Computed values

* GaN (gallium(III) nitride), complex of Ga-site Cd and Ga-site Cd (Cd<sub>Ga</sub>–Cd<sub>Ga</sub>), charge +1, spin 3/2, about C1 symmetry, nucleus: Ga with 4 N at 1.94 Å, 3.86 Å from the atom with the most spin: PBEsol on HSE06 geometries (remark: the isotropic part lacks core polarization) A<sub>iso</sub>(⁶⁹Ga) -14.3 MHz, axial hyperfine coupling constant b of ⁶⁹Ga (with A∥ = a + 2b) 0.43 MHz